Co2 In1 Ni2 Sb1(112̄0) in P6̄m2 (4.2 Å thick) was studied in DFT-HSE06 (remark: not the ground state; doubtful), where its work function equals 4.3 eV.
Within DFT-r2SCAN, Al3 As3 In2 Sb2 in I4̄m2 is found to have a volume of 28 Å³/atom.
The Cu_Zn defect in Ru1 Sc2 Zn2 in I4/mmm (1 out of 10) was studied in DFT-HSE06, where its substitution energy equals -0.3 eV.
Sc5SiS4 in I4/m was studied in DFT-PBEsol, where its density of states within about 0.4 eV of the Fermi level equals 0.406 states/eV per atom, its shear modulus (Hill average) equals 62.49 GPa, its Young's modulus (Hill average) equals 155.6 GPa, its elastic constant C11 equals 219.0 GPa, its elastic constant C12 equals 53.36 GPa and its elastic constant C13 equals 31.21 GPa.